DFT results

## Cd$_3$ZnHg$_2$Se$_6$ [P1]
DFT-LDA results
remark: doubtful: it includes the strain energy of another functional's geometry
E$_{mix}$ (ref. HgZn$_2$Se$_3$ and HgCd$_2$Se$_3$, both Cc): 3.540 meV/atom